β-N4Si3, Mg_{Si}–P_{Si}, charge +1, spin 1, about C1 symmetry, nucleus: Mg with 4 N at 1.91 to 1.98 Å, part of the defect, 1.98 Å from the atom with the most spin
functional: HSE06
quadrupole coupling eQVzz/h of ²⁵Mg: 4.97 MHz
field-gradient asymmetry η: 0.42
net spin on the atom (in its Voronoi cell): -0.002 electrons
net s spin on the atom (in its PAW sphere): -0.003 electrons
net p spin on the atom (in its PAW sphere): -0.003 electrons
net d spin on the atom (in its PAW sphere): 0.001 electrons

periclase (MgO), N_{O}–V_{Mg}, charge 0, spin 1/2, about Cs symmetry, nucleus: Mg with 5 O at 2.03 to 2.16 Å and 1 N at 2.21 Å, 2.21 Å from the atom with the most spin, mean of 2 alike
functional: DD-PBE0 on HSE06 geometries
remark: this charge is never the stable one
quadrupole coupling eQVzz/h of ²⁵Mg: 3.08 MHz
net spin on the atom (in its Voronoi cell): -0.002 electrons

rutile O2Ti, Mg_{Ti}–V_{O}, charge +1, spin 1/2, about C1 symmetry, nucleus: Mg with 5 O at 1.95 to 2.02 Å, part of the defect, 2.0 Å from the atom with the most spin
functional: DD-PBE0 on HSE06 geometries
remark: this charge is never the stable one
quadrupole coupling eQVzz/h of ²⁵Mg: 11.3 MHz
net spin on the atom (in its Voronoi cell): -0.004 electrons

polar orthorhombic HfO2 (#29), F_{O}–Mg_{Hf}, charge 0, spin 1/2, on the O site with 3 Hf at a mean 2.10 Å, about C1 symmetry, nucleus: Mg with 6 O at 2.08 to 2.30 Å and 1 F at 2.33 Å, part of the defect, 2.1 Å from the atom with the most spin
functional: r²SCAN on HSE06 geometries
remark: this charge is never the stable one; the electron may be partly the host's own
quadrupole coupling eQVzz/h of ²⁵Mg: 9.02 MHz
net spin on the atom (in its Voronoi cell): -0.005 electrons

4H-CSi, As_{Si}–Mg_{Si}, 4H polytype, charge 0, spin 1/2, on the quasi-cubic site of Si and the quasi-cubic site of Si, about C1 symmetry, nucleus: Mg with 4 C at 2.06 to 2.17 Å, part of the defect, 2.17 Å from the atom with the most spin
functional: DD-PBE0 on HSE06 geometries
quadrupole coupling eQVzz/h of ²⁵Mg: 15.3 MHz
net spin on the atom (in its Voronoi cell): 0.052 electrons

θ-Al2O3 (#12), Mg_{Al}–Mg_{Al}, charge +1, spin 3/2, on the Al site with 4 O at a mean 1.77 Å and the Al site with 6 O at a mean 1.93 Å, about C1 symmetry, nucleus: Mg with 6 O at 1.96 to 2.12 Å, part of the defect, 2.06 Å from the atom with the most spin
functional: HSE06
quadrupole coupling eQVzz/h of ²⁵Mg: 6.35 MHz
field-gradient asymmetry η: 0.84
net spin on the atom (in its Voronoi cell): -0.004 electrons
net s spin on the atom (in its PAW sphere): -0.001 electrons
net p spin on the atom (in its PAW sphere): -0.001 electrons
net d spin on the atom (in its PAW sphere): -0.001 electrons

diamond (C), Mg_{C}–O_{C}, charge +2, spin 1, about C3v symmetry, nucleus: Mg with 1 O at 1.77 Å and 11 C at 1.87 to 2.57 Å, part of the defect, 1.87 Å from the atom with the most spin
functional: HSE06
quadrupole coupling eQVzz/h of ²⁵Mg: -5.90 MHz
field-gradient asymmetry η: 0.00
net spin on the atom (in its Voronoi cell): 0.126 electrons
net s spin on the atom (in its PAW sphere): -0.012 electrons
net p spin on the atom (in its PAW sphere): 0.081 electrons
net d spin on the atom (in its PAW sphere): 0.039 electrons